Simulation summary

According to r²SCAN, Cd₃CaO₄ in Cmmm, no. 65 has a bulk modulus B0 of 140 GPa.
According to r2SCAN+rVV10, Y₄Ba₃O₉ in R32, no. 155 has a bulk modulus B0 of 113 GPa.
At the r2SCAN+rVV10 level, BaMg2Bi2 in P-3m1 shows a bulk modulus B0 of 37 GPa.
At the r²SCAN level, Sc2Ni3IrGe4 in P4mm shows a bulk modulus B0 of 142 GPa.
According to r²SCAN, Cu₂GdLiSb₂ in P3m1, no. 156 has a bulk modulus B0 of 71 GPa.
At the r²SCAN level, BaAl(BO3)F2 in P-62c shows a bulk modulus B0 of 79 GPa.
At the r2SCAN+rVV10 level, Ag2SiS3 in Cmc21 shows a bulk modulus B0 of 58 GPa.
According to r²SCAN, Ni₄Mn in I4/m, no. 87 has a bulk modulus B0 of 188 GPa.